Computed values

C4H6O2 [Fdd2], at 8 GPa | DFT-r2SCAN (remark: doubtful) | hole effective mass mh* harmonically averaged over directions 1.622 m_0